{"compound": "InP", "system": "Pt on the In site, charge -1", "method": "DFT (r2SCAN)", "remark": "rough, as its electronic state depends on the k-points", "on-site force constant of Pt (softest direction) [eV/Å²]": 6.3, "on-site force constant of Pt (intermediate direction) [eV/Å²]": 11.5, "on-site force constant of Pt (stiffest direction) [eV/Å²]": 11.5}
{"compound": "amorphous multicomponent oxide with In, Ga and Zn cations in a mole ratio of 4:2:3", "system": "O atom (bonded to 2 In and 1 Zn; 3.01 Å from the defect) at interstitial H (charge +1; as a hydroxyl; nearest metals Zn at 2.5 Å, Zn at 2.7 Å, Zn at 2.8 Å, In at 2.9 Å and Ga at 3.6 Å)", "method": "DFT (r2SCAN)", "remark": "such values missed their lab check; a learned potential made the glass", "quadrupole coupling C_Q of ¹⁷O [MHz]": 6.00, "field-gradient asymmetry η": 0.49}
{"compound": "B20 CoSi(001) / one sheet of graphene / B20 CoSi(001) junction", "system": "listed from the bottom up, matched at 4:15:4 surface cells, strained by up to 1.5%, each crystal's close-packed rows turned from the last one's by 7° then 7°, taking the sheet's zigzag rows", "method": "LDA + Landauer transport", "remark": "the same calculation in r2SCAN missed its lab check on sharp joins of pure metals; an idealized interface; sensitive to the cell, as the crystal has few channels; its magnetic state is unsure; a lower structure may exist", "specific resistance of one spin channel alone (spin up) [fΩ m²]": 1260, "specific resistance of one spin channel alone (spin down) [fΩ m²]": 1270}
{"compound": "hydrogen-terminated silicon (111) with one Si-H bond per top-layer atom", "system": "etch step (*Si)SiI3 + H2O(g) → *SiH + SiI3(OH)(g) (H2O breaking the last Si-Si back bond), 1.15 nm² cell", "method": "rev-vdW-DF2//r²SCAN+rVV10", "remark": "not checked against measurements", "adsorption energy before reaction (negative if bound) [eV]": -0.21, "reaction energy (from the separated reactants to the separated products) [eV]": -0.31, "reaction energy (from the separated reactants to the adsorbed products, before desorption) [eV]": -0.73, "desorption energy of the gaseous product [eV]": 0.43}
{"compound": "dissociation of adsorbed cyclo[C(CH2CH3)CH2CH2CHCHCH] into cyclo[C(CH2CH3)CH2CHCHCHCH]* and H* on Mo(110)", "method": "r²SCAN+rVV10//rev-vdW-DF2", "remark": "not checked against measurements", "reaction energy (each species adsorbed separately) [eV]": -0.59}
{"compound": "gas-phase dissociation Pt(acac)2 → Pt(acac) + acac", "system": "acac: acetylacetonato", "method": "PBE0-D3(BJ)//ωB97X-D3(BJ)", "remark": "not checked against measurements", "bond dissociation energy at 0 K [eV]": 4.83}
{"compound": "wurtzite Ga0.75Sc0.25N with Lu on 8.33% of the cation sites", "system": "stress-free, one quasi-random Ga32Sc12Lu4N48 cell", "method": "hybrid DFT (HSE06)", "remark": "not checked against measurements", "longitudinal sound speed along c at open circuit [km/s]": 6.70}
{"compound": "a-Al2O3 between two TiN(001) contacts (5.2 extra O/nm²)", "system": "N atom (bonded to 6 Ti at 2.10 to 2.12 Å; 4.3 Å into the electrode from the electrode's outer plane) in a stack", "method": "PBEsol ΔSCF on r²SCAN geometries", "remark": "atoms' shifts narrowly missed their lab check; one small model of the interface; the stack has a lower, rebuilt form", "core-level N 1s binding energy (from the Fermi level, calibrated to one measured line) [eV]": 397.50, "core-level N 1s binding-energy shift (relative to the mean line inside the electrode) [eV]": 0.00, "initial-state part of the N 1s shift (relative to the mean line inside the electrode) [eV]": 0.00, "final-state (screening) part of the N 1s shift (relative to the mean line inside the electrode) [eV]": 0.00}
{"compound": "beta-Si3N4", "system": "H interstitial paired with Si on the N site, in its lowest form at each charge", "method": "DD-r²SCAN", "remark": "the pair may not be bound; not checked against measurements", "lowest principal value of the elastic dipole (positive if it expands the crystal) (charge +2, Fermi level at the valence band top) [eV]": 7.5, "middle principal value of the elastic dipole (positive if it expands the crystal) (charge +2, Fermi level at the valence band top) [eV]": 40.1, "highest principal value of the elastic dipole (positive if it expands the crystal) (charge +2, Fermi level at the valence band top) [eV]": 40.1}
{"compound": "ZrF4 (β polymorph), (100) surface", "system": "reaction ZrH3* + F* → Zr vacancy + ZrH3F(g) at a top Zr atom (originally bonded to 6 F), 1.54 nm² cell", "method": "ωB97M-V//r²SCAN+rVV10", "remark": "not checked against measurements", "desorption energy of the etch product [eV]": 3.57}
{"compound": "cubic Mo3Al", "space_group": "Pm-3n, no. 223", "system": "Al on Mo's site paired with one Mo vacancy", "method": "RPBE + transition-state theory with r²SCAN vibrations", "remark": "the same calculation in r2SCAN missed its lab check on diffusion in compounds", "log10 of the defect's own diffusion coefficient in cm²/s at 300 °C": -27.8}
{"compound": "the gas-phase dissociative ionization e⁻ + SMe → CH3 + S⁺ + 2 e⁻", "system": "parent molecule: methanethiyl radical", "method": "r²SCAN-D4//ωB97X-D3(BJ)", "remark": "not checked against measurements", "thermochemical threshold energy at 0 K [eV]": 13.42}
{"compound": "gas-phase ion-pair formation e⁻ + ZnMe(OH) → ZnMe⁺ + OH⁻ + e⁻", "method": "CCSD(T)//ωB97X-D3(BJ)", "remark": "not checked against measurements", "thermochemical threshold energy at 0 K [eV]": 9.96}
{"compound": "the gas-phase reaction AlH3 + H2S → AlH2(SH) + H2", "method": "transition-state theory on CCSD(T)//PBE0-D3(BJ)", "remark": "not checked against measurements; the barrier from the reactants' complex may be much higher", "log10 of the rate per molecule in s⁻¹ under 100 Pa of the co-reactant (200 °C)": 2.6, "log10 of the rate per molecule in s⁻¹ under 100 Pa of the co-reactant (300 °C)": 2.8, "log10 of the rate per molecule in s⁻¹ under 100 Pa of the co-reactant (400 °C)": 3.0}
{"compound": "clean ruthenium (0001) surface", "system": "reaction Ru(tmm)(CO)3 → C7H5O3Ru* + H* (by C-H scission; Ru(tmm)(CO)3 = tricarbonyl(trimethylenemethane)ruthenium) at a full inhibitor layer of trimethoxy(propyl)silane (bound by Si(nPr)(OMe)3 → SiC6H15O3* + ½ H2; 1.9 per nm²), 1.57 nm² cell, gas at 10 Pa", "method": "transition-state theory on r²SCAN+rVV10", "remark": "not checked against measurements; an unconfirmed saddle; assumes that the H is carried off; the inhibitors move aside, over an unknown barrier; with estimated vibrations", "log10 of the net rate per site in s⁻¹, ignoring competing reactions (150 °C)": -2.2, "log10 of the net rate per site in s⁻¹, ignoring competing reactions (250 °C)": -2.0, "log10 of the net rate per site in s⁻¹, ignoring competing reactions (350 °C)": -1.8}
{"compound": "the gas-phase dissociative electron attachment e⁻ + GeH3(NHMe) → GeH2(NHMe)⁻ + H", "method": "B2GP-PLYP-D3(BJ)//ωB97X-D3(BJ)", "remark": "not checked against measurements", "thermochemical threshold energy at 0 K [eV]": 1.95}
{"compound": "COOH* → CO* + OH* on Al/Ni-terminated NiAl(110)", "method": "rev-vdW-DF2", "remark": "this method missed its lab check", "activation barrier from the adsorbed reactant [eV]": 0.50}
{"compound": "amorphous InZnO_x (In/Zn = 1/3)", "system": "In atom (bonded to 5 O; 3.98 Å from the defect) at interstitial H (charge -1; as H on metal; nearest metals In at 2.0 Å, In at 2.1 Å, Zn at 2.4 Å, Zn at 2.6 Å and Zn at 2.7 Å)", "method": "DFT (r2SCAN)", "remark": "not checked against measurements; a learned potential made the glass; usually not the lowest form at this charge; without the cell's charged background, about 0.2 eV higher per unit of positive charge; with the core hole its sign may differ", "initial-state In 1s binding-energy shift (relative to its element's mean in the defect-free film) [eV]": -0.06, "initial-state In 1s binding-energy shift (relative to the same atom without the defect) [eV]": -0.07}
{"compound": "amorphous SiO2 with 4.1 OH/nm²", "system": "reaction O-H* + Hf(NEtMe)4 → O-Hf(NEtMe)3* + HNEtMe (with further changes of bonds; Hf(NEtMe)4 = tetrakis(ethylmethylamido)hafnium), 1.45 nm² cell, gas at 10 Pa", "method": "transition-state theory on r²SCAN+rVV10", "remark": "not checked against measurements; an upper limit; one patch of a glass that a learned potential made; other bonds change too; the slab has a lower form", "Arrhenius activation energy of desorption of the gaseous product (250 °C) [eV]": 1.23, "log10 of the prefactor of desorption of the gaseous product in s⁻¹ (250 °C)": 18.1, "log10 of the rate constant of desorption of the gaseous product in s⁻¹ (250 °C)": 6.2}
{"compound": "CH2CHCH2* → CH2CHCH* + H* on Ir(211)", "method": "harmonic transition-state theory on r²SCAN+rVV10//rev-vdW-DF2", "remark": "the same calculation in rev-vdW-DF2 missed its lab check on barriers", "log10 of the forward rate constant in s⁻¹ (200 °C)": 7.8, "log10 of the forward rate constant in s⁻¹ (300 °C)": 8.5, "log10 of the forward rate constant in s⁻¹ (400 °C)": 9.1, "log10 of the backward rate constant in s⁻¹ (300 °C, per site at unit coverages)": 6.9}
{"compound": "pair of neutral C and La atoms in vacuum", "system": "lowest electronic state found, spin-unrestricted", "method": "scalar-relativistic r²SCAN", "expectation value of S² (1 Å apart)": 0.75, "expectation value of S² (1.1 Å apart)": 0.75, "expectation value of S² (1.2 Å apart)": 0.75, "expectation value of S² (1.3 Å apart)": 0.75, "expectation value of S² (1.4 Å apart)": 0.75, "expectation value of S² (1.5 Å apart)": 0.75}
{"compound": "amorphous InGaZnO4", "system": "O atom (bonded to 1 Ga and 2 Zn; 1.85 Å from the defect) at interstitial H (charge +1; as a hydroxyl; nearest metals Ga at 2.3 Å, Ga at 2.4 Å, Zn at 2.6 Å, Zn at 2.6 Å and Ga at 2.9 Å)", "method": "DFT (r2SCAN)", "remark": "such values missed their lab check; a learned potential made the glass", "quadrupole coupling C_Q of ¹⁷O [MHz]": -4.75, "field-gradient asymmetry η": 0.38}
{"compound": "one Ne atom on free-standing pristine graphene", "method": "r²SCAN+rVV10", "remark": "r2SCAN+rVV10 missed its lab check on the few such cases measured; bonds of the sheet break open", "energy relative to the free gas (at the transition state for passing through) [eV]": 15.58, "barrier to pass through the sheet from its physisorption well [eV]": 15.64}
{"compound": "polar orthorhombic (Pca21) HfO2 with Sn on 6.25% of the cation sites", "system": "stress-free, one quasi-random Hf30Sn2O64 cell", "method": "r²SCAN+rVV10", "mean Bader charge of Sn [e]": 2.60, "mean Bader charge of Hf [e]": 2.73, "mean Bader charge of O [e]": -1.36}